DFT results

With DFT-r2SCAN, we obtain for LaEuPd2 in Amm2, orthorhombic an electronic DOS at the Fermi energy of 0.75 per eV per atom.
Calculations on Zr2GeAs in R-3m, rhombohedral with DFT-r2SCAN yield an electronic DOS at the Fermi energy of 0.42 per eV per atom.